First-principles data

## CuPtZr$_{4}$ (P4/mmm, No. 123)
SG4 results
density of states within about 0.4 eV of the Fermi energy: 0.718 states/eV per atom

## CrMn2Si (P4/mmm), (110) surface, 5.9 Å film
DFT-PBEsol results
remark: doubtful
density of states within about 0.2 eV of the Fermi energy: 0.860 states/eV per atom
spin polarization P close to the Fermi level: -58.85 %
maximum local spin moment: 1.728 μB

## Ir$_{2}$ZnZr (Fm$\bar{3}$m, No. 225)
r2SCAN+SOC results
density of states within about 0.2 eV of the Fermi energy: 0.102 states/eV per atom

## Al$_{2}$Ga$_{3}$Y (P$\bar{3}$m1, No. 164)
r2SCAN+SOC results
calculated band gap: 0.00 eV

## AuAg2 (Immm)
EAM (force field) results
mean atomic volume: 16.8 Å³/atom

## Co$_{7}$Ge$_{3}$Si$_{3}$Ti$_{4}$ (R3m, No. 160), neutral Ti vacancy (VTi) (12-fold site), 34-atom cell
DFT-PBEsol results
density of states within about 0.4 eV of the Fermi energy: 0.587 states/eV per atom

## TaSn2 (I4/mcm), (101) surface, 10.8 Å film
rVV10 results
density of states within about 0.2 eV of the Fermi energy: 0.602 states/eV per atom

## InSe$_{2}$Y (R$\bar{3}$m, No. 166), neutral Y vacancy (VY), 28-atom cell, from the pure elements
DFT-PBEsol results
E$_{form}$: 5.92 eV

## GaRh$_{2}$V (P4/mmm, No. 123), neutral Ga on the Rh site (Ga$_\text{Rh}$), 32-atom cell, from the pure elements
AM05 results
remark: doubtful: it includes the strain energy of another functional's geometry
E$_{form}$: 1.02 eV

## K$_{2}$PdTe$_{2}$ (Immm, No. 71)
DFT-PBEsol results
effective mass of electrons: 0.37 mₑ

## AgO$_{4}$S (I$\bar{4}$, No. 82)
HSE12s results
density of states within about 0.4 eV of the Fermi energy: 0.378 states/eV per atom

## Y2Ir3PtSi4 (P-4m2), neutral Ir vacancy (4-fold site), 30-atom cell, from the pure elements
r2SCAN+D3(BJ) results
E$_{form}$: 2.28 eV